Simulation summary

Formula, System, Method, Remark, Result
Si(111) with one H on each top Si atom, "etch step (*Si)3SiH + H2(g) → (*Si)2SiH2 + *SiH (H2 breaking the Si-Si back bond), 1.15 nm² cell", HSE06-D3(BJ)//r2SCAN+rVV10, r2SCAN+rVV10 missed its lab check on barriers, forward activation barrier starting from the adsorbed reactant 2.82 eV; saddle-point energy relative to the separated reactants 2.78 eV; energy barrier for the back reaction 1.97 eV
a-HfO2 (6.7 OH/nm²), "reaction OH* + CF3C2H4SH → C3H4F3S* + H2O, 1.19 nm² cell", rev-vdW-DF2//r2SCAN+rVV10, r2SCAN+rVV10 missed its lab check on barriers; one patch of a glass that a learned potential made, "ETS − EIS, with the adsorbed state as initial state (IS) 0.16 eV; ΔE‡ relative to the separated reactants -0.75 eV"